First-principles data

Q: What does binary-encounter-Bethe (BEB) theory on Hartree-Fock orbitals with an ωB97M-V threshold give for gaseous Hf(NEtMe) (name: (ethylmethylamido)hafnium) (remark: not checked against measurements; Hartree-Fock's electronic state may differ from DFT's)?
A: The peak total electron-impact ionisation cross-section is 16.5 Å² and the electron kinetic energy at the ionisation cross-section peak (E_peak) is 64 eV.

Q: What does r2SCAN molecular dynamics give for one impact of a neutral 25 eV Ar atom on bare (100) face of Si with tilted dimers in p(2×2) periodicity (snapshot at peak force on a projectile launched straight down at a 0 K slab, toward a spot 0.1 Å from the highest Si atom, on a line 0.10 Å from a top Si and 1.82 Å from another Si 1.4 Å below the top) (remark: one trajectory, not a mean)?
A: The F_projectile is 35.2 eV/Å, the nearest-neighbour projectile–Si separation d_NN is 1.53 Å, the depth of the projectile relative to the highest host atom (positive below, negative above) is -1.21 Å and the projectile kinetic energy E_k is 8.02 eV.

Task: estimate the rev-vdW-DF2 result for the reaction cyclo[CCCH2CH2CCCH2CH]* + O* → cyclo[CCCH2CHCCCHCH2]* + OH* on Ir(211) (remark: this method missed its lab check).
Answer: E_act vs. separately adsorbed reactants 1.67 eV

Task: estimate the HISS result for a Ga dangling bond (backed by three N) near the interface of Al2O3 on Al0.25Ga0.75N(0001) (0.9 Å into the Al0.25Ga0.75N from interface 1, the Ga face, (0001), of Al0.25Ga0.75N against Al2O3, total charge 0, reaction: Ga• + HF → Ga-F + H) (remark: one path at one site in one model; the released atom ends up bonded, not free; not checked against measurements).
Answer: TS energy referenced to the separated reactants, neutral dangling bond and gas-phase HF 1.32 eV, final-state energy on the reaction path, measured from the unreacted neutral dangling bond and isolated HF 0.62 eV and reaction energy for infinitely separated reactants and products 0.27 eV

Q: What does optB88-vdW//rev-vdW-DF2 give for the surface reaction CH3C(CH2)C(CH2)(CH3)O_ads → CH3C(CH2)(O)C(CH2)CH2_ads + H_ads on single-crystal Ru(10-11) (remark: the same calculation in rev-vdW-DF2 missed its lab check)?
A: The forward barrier E_a,fwd, referenced to the adsorbed reactant is 0.40 eV.

Q: What does PBEsol + Boltzmann transport with a constant mean free path give for HfCo6Ge6 (P6/mmm) (DFT-r2SCAN optimised crystal structure) (remark: not checked against measurements)?
A: The three-axis average of the transverse orbital MR at a field-mean free path product of 100 T nm is 1.8 %, the three-axis average of the transverse orbital MR at a field-mean free path product of 1000 T nm is 47 %, the longitudinal Lorentz-force magnetoresistance Δρ/ρ_0 (three-axis mean, B × mean free path = 100 T nm) is 0.60 % and the longitudinal Lorentz-force magnetoresistance Δρ/ρ_0 (three-axis mean, B × mean free path = 1000 T nm) is 14 %.

Q: What does LAK with a full core hole on r2SCAN geometries give for an O atom (neighbours Ga at 1.91 Å (which has 5 O), Zn at 2.01 Å (4 O), In at 2.17 Å (5 O), In at 2.21 Å (5 O); 2.6 Å from the defect) at an O vacancy (charge +2; the missing O was bonded to 2 In, 1 Ga and 1 Zn; nearest metals In at 2.3 Å, Zn at 2.4 Å, In at 2.5 Å, Ga at 2.8 Å and Zn at 3.3 Å) in amorphous InGaZnO4 (broadened by 1 eV, energy scale aligned to the experimental peak of ZnO) (remark: such values missed their lab check; a learned potential made the glass)?
A: The onset energy of the oxygen K-edge NEXAFS spectrum at the 0.25 Mb level is 532.30 eV, the centroid energy of the O K-edge absorption spectrum between 528 and 548 eV is 538.39 eV, the energy position of peak 1 of 2 in the O K-edge X-ray absorption near-edge structure is 535.3 eV and the O K-edge XAS peak position (peak 2 of 2) is 539.0 eV.

Task: estimate the ωB97M-V/SMD//B3LYP-D4 result for the first transition state in the aqueous cleavage of the Si-C bond of Si(OH)3-CH2SiH3 (a cluster model of SiC or SiCO) by NH2O⁻ (3 further explicit waters, etchant at 1 mol/L, associative path; at this point: Si-O forms).
Answer: Si-C WBO (bond to leaving group) 0.74, IAO-derived charge of the silicon center 1.78 e, intrinsic atomic orbital (IAO) charge of the departing carbon -1.11 e and Wiberg bond index of the forming Si–O bond 0.22